We ran ωB97X-D3(BJ) on the reaction of Ga(C2H5)(OH)2 with H2O to form Ga(OH)3 and C2H6 in the gas phase and found that its Ga–O internuclear separation for the new bond in the first-listed product is 1.78 Å, its first-product Mayer bond order for the newly created Ga–O bond is 1.16, its Hirshfeld charge q(Ga) in the first product is 0.69 e, its length of the newly formed H–C bond in the second product is 1.10 Å and its MBO of the newly formed H–C bond in product 2 is 0.98.
We ran B3LYP-D4/C-PCM on the third transition state in the aqueous cleavage of the Ga-O bond of Ga(OH)2(H2O)-OSi(OH)3 (a cluster model of a silicate of Ga) by HF (3 further explicit waters, etchant at 1 mol/L, a path on which the metal first binds the new group; at this point: Ga-O breaks) and found that its Ga-O bond distance (bond to the leaving group) is 2.561 Å and its imaginary frequency (absolute value) is 67 cm⁻¹.